HSEsol gives a 2D form of ScTeCl (+2% biaxial strain in its plane) (remark: doubtful) an ionization energy of 5.2 eV.
HSE06@PBE gives a 2D form of TlGaSSe (remark: doubtful) an ionization energy of 5.5 eV.
GGA-PBE predicts that a 2D form of ordered AsSbSe$_{0.5}$Te$_{2.5}$ (remark: doubtful) has an ionization energy of 4.6 eV.
r2SCAN meta-GGA gives a 2D form of ordered Zr$_{0.5}$Ti$_{0.5}$SSe (+1% uniaxial strain along a shortest lattice vector) an ionization energy of 5.9 eV.
r2SCAN meta-GGA predicts that a 2D form of CdS (cadmium monosulfide) has an ionization energy of 5.4 eV.
rVV10 gives a sheet of GeSb2SeTe3 (remark: doubtful) an ionization energy of 4.8 eV.
GGA-PBE gives a 2D form of SnBiSbTe$_{4}$ (-1.5% biaxial strain in its plane) an ionization energy of 4.9 eV.
r2SCAN meta-GGA gives a sheet of MnFeBr4 (+4% uniaxial strain in its plane, at right angles to a shortest lattice vector, other dimensions held) an ionization energy of 5.5 eV.
HSE06 hybrid DFT predicts that a 2D form of Sb$_{2}$Se$_{3}$ (diantimony triselenide) has an ionization energy of 5.9 eV.
GGA-PBEsol predicts that a sheet of InGaSe2 (+0.8% uniaxial strain along a shortest lattice vector) (remark: doubtful) has an ionization energy of 5.9 eV.
HSE06@PBE gives a 2D form of ordered GeS$_{0.5}$Se$_{0.5}$ (+2% biaxial strain in its plane) an ionization energy of 4.9 eV.
r2SCAN+D3(BJ) gives a 2D form of Ga$_{6}$Te$_{3}$Se$_{2}$S (+3% biaxial strain in its plane) (remark: doubtful) an ionization energy of 5.8 eV.
DFT-LDA gives a sheet of Zr2PtSe6 an ionization energy of 5.4 eV.
r2SCAN meta-GGA predicts that a sheet of Ti4SSe7 (on the lattice of Sn4SSe7) has an ionization energy of 6.1 eV.
HSE06@PBE predicts that a sheet of WO2 has an ionization energy of 6.6 eV.
GGA-PBE gives a 2D form of ordered In$_{0.5}$Ga$_{0.5}$Te an ionization energy of 5.4 eV.
WC gives a 2D form of HfO$_{2}$ (hafnium(IV) oxide) an ionization energy of 8.1 eV.
GGA-PBE predicts that a sheet of CaZnCl4 has an ionization energy of 7.9 eV.
PBE0@PBE predicts that a 2D form of BiSbSe$_{2}$Te has an ionization energy of 6.3 eV.
SCAN gives a 2D form of ordered SnS$_{1.25}$Se$_{0.75}$ (remark: doubtful) an ionization energy of 6.4 eV.
GGA-PBEsol gives a 2D form of NiO$_{2}$ (nickel(IV) oxide) an ionization energy of 8.1 eV.
GGA-PBEsol gives a 2D form of Al$_{6}$TeSe$_{3}$S$_{2}$ (remark: doubtful) an ionization energy of 5.9 eV.
HSE06@PBE predicts that a 2D form of BiSbTe$_{3}$ has an ionization energy of 5.3 eV.
GGA-PBE predicts that a sheet of CdI2 has an ionization energy of 6.4 eV.